According to a dielectric-dependent hybrid + SOC, the junction between Sr<sub>0.5</sub>Ba<sub>0.5</sub>HfO<sub>3</sub> and Pb<sub>0.5</sub>Ca<sub>0.5</sub>SnO<sub>3</sub> grown on PrScO<sub>3</sub>(001) (remark: this method failed a lab check: barrier for electrons) has an electron barrier from Sr0.5Ba0.5HfO3 into Pb0.5Ca0.5SnO3 of -1.569 eV.

According to HSE06 + SOC, the junction between GaSb<sub>0.5625</sub>As<sub>0.4375</sub> and Al<sub>0.625</sub>Ga<sub>0.375</sub>As<sub>0.375</sub>Sb<sub>0.625</sub> grown on InP(001) has an electron barrier from GaSb0.5625As0.4375 into Al0.625Ga0.375As0.375Sb0.625 of 0.476 eV, a hole barrier from GaSb0.5625As0.4375 into Al0.625Ga0.375As0.375Sb0.625 of 0.216 eV, a calculated E<sub>g</sub>(GaSb0.5625As0.4375) of 0.693 eV and a calculated E<sub>g</sub>(Al<sub>0.625</sub>Ga<sub>0.375</sub>As<sub>0.375</sub>Sb<sub>0.625</sub>) of 1.384 eV.

According to HSE06 + SOC, the junction between InSb<sub>0.375</sub>P<sub>0.625</sub> and AlSb grown on In<sub>0.0625</sub>Al<sub>0.9375</sub>Sb(001) has an electron barrier from InSb0.375P0.625 into AlSb of 1.019 eV, a hole barrier from InSb0.375P0.625 into AlSb of 0.036 eV, a calculated E<sub>g</sub>(InSb0.375P0.625) of 0.450 eV and a calculated E<sub>g</sub>(AlSb) of 1.504 eV.

At the HSE06 + SOC level, Al0.125Ga0.875Sb/GaSb on GaSb(001) shows an electron barrier from Al<sub>0.125</sub>Ga<sub>0.875</sub>Sb into GaSb of -0.069 eV, a hole barrier from Al<sub>0.125</sub>Ga<sub>0.875</sub>Sb into GaSb of -0.058 eV, a calculated E<sub>g</sub>(Al<sub>0.125</sub>Ga<sub>0.875</sub>Sb) of 0.716 eV and a calculated E<sub>g</sub>(GaSb) of 0.589 eV.

According to HSE06 + SOC, MgSe/Zn0.9375Mg0.0625Se0.25Te0.75 on InP(001) has an electron barrier from MgSe into Zn<sub>0.9375</sub>Mg<sub>0.0625</sub>Se<sub>0.25</sub>Te<sub>0.75</sub> of 0.067 eV, a hole barrier from MgSe into Zn<sub>0.9375</sub>Mg<sub>0.0625</sub>Se<sub>0.25</sub>Te<sub>0.75</sub> of -1.713 eV, a calculated E<sub>g</sub>(MgSe) of 3.524 eV and a calculated E<sub>g</sub>(Zn<sub>0.9375</sub>Mg<sub>0.0625</sub>Se<sub>0.25</sub>Te<sub>0.75</sub>) of 1.877 eV.

According to HSE06 + SOC, the junction between Ge<sub>0.71875</sub>Si<sub>0.28125</sub> and Si grown on Si<sub>0.25</sub>Ge<sub>0.75</sub>(110) has an electron barrier from Ge0.71875Si0.28125 into Si of -0.445 eV, a hole barrier from Ge0.71875Si0.28125 into Si of 0.406 eV, a calculated E<sub>g</sub>(Ge0.71875Si0.28125) of 0.948 eV and a calculated E<sub>g</sub>(Si) of 0.909 eV.

At the a dielectric-dependent hybrid + SOC level, the junction between PbTi0.5Hf0.5O3 and CaHf0.25Zr0.75O3 grown on PbTi0.5Hf0.5O3(001) (remark: this method failed a lab check: barrier for electrons) shows an electron barrier from PbTi0.5Hf0.5O3 into CaHf0.25Zr0.75O3 of 1.654 eV.

According to HSE06 + SOC, the junction between InP<sub>0.375</sub>As<sub>0.625</sub> and InAs grown on InAs(001) has an electron barrier from InP0.375As0.625 into InAs of -0.166 eV, a hole barrier from InP0.375As0.625 into InAs of -0.092 eV, a calculated E<sub>g</sub>(InP0.375As0.625) of 0.558 eV and a calculated E<sub>g</sub>(InAs) of 0.300 eV.

According to HSE06 + SOC, the junction between MgTe<sub>0.625</sub>S<sub>0.375</sub> and MgTe<sub>0.375</sub>S<sub>0.625</sub> grown on GaSb(001) has an electron barrier from MgTe0.625S0.375 into MgTe0.375S0.625 of -0.033 eV, a hole barrier from MgTe0.625S0.375 into MgTe0.375S0.625 of 0.149 eV, a calculated E<sub>g</sub>(MgTe0.625S0.375) of 2.769 eV and a calculated E<sub>g</sub>(MgTe0.375S0.625) of 2.885 eV.

According to HSE06 + SOC, In0.4375Al0.5625As/AlAs on In0.125Ga0.875As(001) has an electron barrier from In<sub>0.4375</sub>Al<sub>0.5625</sub>As into AlAs of -0.052 eV, a hole barrier from In<sub>0.4375</sub>Al<sub>0.5625</sub>As into AlAs of 0.334 eV, a calculated E<sub>g</sub>(In<sub>0.4375</sub>Al<sub>0.5625</sub>As) of 1.652 eV and a calculated E<sub>g</sub>(AlAs) of 1.933 eV.

According to HSE06 + SOC, the junction between GaP<sub>0.1875</sub>As<sub>0.8125</sub> and Ga<sub>0.6875</sub>Al<sub>0.3125</sub>As grown on GaAs(110) has an electron barrier from GaP0.1875As0.8125 into Ga0.6875Al0.3125As of 0.172 eV, a hole barrier from GaP0.1875As0.8125 into Ga0.6875Al0.3125As of 0.114 eV, a calculated E<sub>g</sub>(GaP0.1875As0.8125) of 1.433 eV and a calculated E<sub>g</sub>(Ga0.6875Al0.3125As) of 1.719 eV.

At the HSE06 + SOC level, the junction between GaAs and Al<sub>0.625</sub>Ga<sub>0.375</sub>As<sub>0.4375</sub>P<sub>0.5625</sub> grown on GaAs(001) shows an electron barrier from GaAs into Al<sub>0.625</sub>Ga<sub>0.375</sub>As<sub>0.4375</sub>P<sub>0.5625</sub> of 0.027 eV, a hole barrier from GaAs into Al<sub>0.625</sub>Ga<sub>0.375</sub>As<sub>0.4375</sub>P<sub>0.5625</sub> of 0.536 eV, a calculated E<sub>g</sub>(GaAs) of 1.304 eV and a calculated E<sub>g</sub>(Al<sub>0.625</sub>Ga<sub>0.375</sub>As<sub>0.4375</sub>P<sub>0.5625</sub>) of 1.868 eV.